[RPBE//rev-vdW-DF2] adsorbed SiH4 reacting with adsorbed Br to give adsorbed SiH3 plus adsorbed HBr on the Si-terminated (110) surface of Mo3Si precovered with 7.4 Br per nm², surface cell area 1.35 nm² (remark: the barrier may be too high, as the path starts above the reactants' lowest state; the layer rearranges into a higher form than its reference, and a lower one may exist; only an estimate, as no saddle converged; it binds differently on the clean surface): energy of the transition state less that on the clean surface, both relative to the gas = 5.18 eV
[DFT-r2SCAN] amorphous indium gallium zinc oxide with an atomic ratio of In:Ga:Zn = 3:2:1, O atom (bonded to 3 In and 1 Ga; 3.12 Å from the defect) at interstitial H (charge -1; as H on metal; nearest metals In at 1.8 Å, In at 2.2 Å, Ga at 3.0 Å, Zn at 3.6 Å and In at 3.7 Å) (remark: such values missed their lab check; a learned potential made the glass; usually not the lowest form at this charge; includes a lasting rearrangement of the glass): quadrupole coupling C_Q of ¹⁷O = -2.99 MHz, field-gradient asymmetry η = 0.56
[DFT-PBEsol] a-SiO2 with 4.1 surface OH sites per nm², band of the antisymmetric C-H stretch of CH3 bonded to C (2 modes per cell) at the reacting site after the step O-H* + (O)2Hf(NEtMe)2* → (O)3Hf(NEtMe)* + HNEtMe (earlier: Hf(NEtMe)4 binds at O-H and loses NEtMe as HNEtMe, then the grafted group loses NEtMe as HNEtMe to another O-H), cell area 1.5 nm² (remark: not checked against measurements; one small patch, and a learned potential made the glass; the product may have lower forms): infrared intensity (per cell, field normal to the surface) = 13 km/mol
[ωB97X-D3(BJ)] TaH3(CH3O)2 + SiH4 → TaH4(CH3O) + SiH3OCH3 ligand-exchange transition state in the gas phase, on the singlet potential energy surface: magnitude of the imaginary frequency = 300 cm-1, Ta-Si distance (additional bond between the two reactants) = 3.04 Å, Ta-Si Mayer bond order (additional bond between the two reactants) = 0.18, total Hirshfeld charge on the first reactant's atoms = 0.09 e